Calculated properties

HfO2(-111) (monoclinic, clean surface), surface Hf atom (bonded to 5 O, and to O of the adsorbate; 1.0 Å below the adsorbate-free surface's top heavy atom) beside intact adsorbed acetone, surface coverage 0.76 nm⁻² by r²SCAN ΔSCF on r²SCAN+rVV10 geometries (remark: its lab check passed, but had no case like this; its calibration, in a metal, may not carry over; a bond of the surface opens; less sure for a transition metal in a compound) -> binding energy Eb of the hafnium 4f7/2 level with respect to the vacuum level of the surface without adsorbates (calibrated to one measured line) 21.29 eV